DFT results

- BaVMnP2 (I-4m2): r2SCAN (remark: doubtful: the cells may be in different spin or electronic states, so their differences needn't come from the stated change) net magnetization 0.86 μB/atom
- TaTiRuO6 (P4_2nm, tetragonal), -1.5% (001) biaxial strain: PBEsol+DMFT largest long-lived d-shell local moment in the paramagnetic state 0.910 μ_B, largest instantaneous d-shell magnetic moment 1.404 μ_B
- Y6PdIn2 (P-62m): WC (remark: doubtful: it includes the strain energy of another functional's geometry) formation energy -0.46 eV atom⁻¹
- Sn3S3Se2Te (P3m1, trigonal), under biaxial strain of +1.6% in the (0001) plane, other dimensions fixed: rev-vdW-DF2 total energy per atom referenced to zero strain 4.700 meV per atom, mean in-plane normal stress in the tension-positive convention 1.872 GPa